Simulation summary

## CoSi<sub>2</sub> growth on Co/Si-terminated CoSi<sub>2</sub>(110) by thermal ALD with Co(iPr2DAD)2 as precursor and Si<sub>2</sub>Cl<sub>6</sub> followed by H<sub>2</sub> as co-reactants, doses: 10 Pa for 2 s then 100 Pa for 10 s then 100 Pa for 10 s, with 5 s purges, iPr-dad: 1,4-diisopropyl-1,4-diazabutadiene
a mean-field microkinetic model on rev-vdW-DF2 (worse than guessing on published processes) results
remark: this model missed its lab check; the model has no sink for the precursor's carbon, so any that stays limits growth; no growth of CoSi2, with solid Si3N4 favoured; that may be false, as this functional puts deposition too far uphill; not yet steady
net GPC (Co, 300 °C): 0.00 atoms/nm²
net GPC (Si, 300 °C): 0.00 atoms/nm²